Calculated properties

Task: estimate the HSE12 result for MgMnCoPt (space group F-43m).
Answer: density of electronic states g(E) within roughly 0.4 eV on either side of the Fermi level 0.389 states/eV per atom, near-EF spin polarization -47.03 % and maximum local spin moment 4.161 Bohr magnetons

Q: What does DFT (r2SCAN) give for TaNb7 (space group I4/mmm)?
A: The K0 is 179 GPa.

Task: estimate the MACE-MPA-0 (machine-learned potential) result for Ag8Cd (space group I4/mmm).
Answer: ΔEf -0.02 eV/atom

Q: What does MACE-MPA-0+D3(BJ) (machine-learned potential) give for BiBr2I (space group C2/m)?
A: The ΔEf is -0.98 eV/atom.

Q: What does DFT-PBEsol give for Mn3Fe4Co (space group P2/m) (at 5 GPa)?
A: The maximum first-shell Co–neighbour separation r_max is 2.415 Å and the (V − V0)/V0 is -2.080 %.

Task: estimate the WC result for D0a MoNi3.
Answer: density of electronic states g(E) within roughly 0.2 eV on either side of the Fermi level 0.785 states/eV per atom

Q: What does DFT (r2SCAN) give for LuCu7O12 (space group Im-3)?
A: The density of electronic states g(E) within roughly 0.4 eV on either side of the Fermi level is 0.373 states/eV per atom.

Task: estimate the DFT (r2SCAN) result for YGaO3 (space group Pm-3m).
Answer: theoretical bandgap energy 3.30 eV

Task: estimate the DFT (LDA) result for Au4Pd4Ge (space group I4/mmm).
Answer: density of electronic states g(E) within roughly 0.2 eV on either side of the Fermi level 0.403 states/eV per atom

Q: What does HISS give for AuAlSiSe4 (space group I-4)?
A: The K0 is 44 GPa.

Task: estimate the r2SCAN+rVV10 result for WTiMo2Te8 (space group Imm2) (+2.4% uniaxial strain along [010]).
Answer: maximum first-shell Mo–neighbour separation r_max 2.736 Å and avg. transverse strain εT -0.185 %

Task: estimate the DFT-PBEsol result for U2Cu4Sb5 (space group I4/mmm).
Answer: atomic volume 20.2 Å³ per atom

Task: estimate the MACE-MPA-0 (machine-learned potential) result for Hg8SeTe7 (space group Pmm2).
Answer: arithmetic mean of the Voigt and Reuss shear moduli 14.28 GPa, isotropic Young's modulus in the Voigt–Reuss–Hill (VRH) scheme 38.02 GPa, Poisson's ratio (Hill) 0.331, polycrystalline longitudinal elastic wave velocity vl 2.771 km s⁻¹, polycrystalline transverse sound velocity 1.393 km s⁻¹ and Debye temperature derived from elastic moduli 140.4 K

Task: estimate the PET-OMat-S (machine-learned potential) result for Pd8Ni3Pt (space group P1) (+1.6% uniaxial strain along [100], other dimensions held).
Answer: strain energy per atom 2.377 meV/atom and applied uniaxial stress (σ > 0 for tension) 3.230 GPa

Task: estimate the DFT-PBEsol result for MnPb4 (space group Fmmm) (remark: not the ground state).
Answer: atomic volume 28.0 Å³ per atom

Task: estimate the DFT (r2SCAN) result for PdAuAg2Si6 (space group P2).
Answer: reflectance (589 nm) 61.81 %, n at 589 nm 3.543, extinction coefficient at 589 nm 4.059, n at 193 nm 1.086 and extinction coefficient at 193 nm 2.213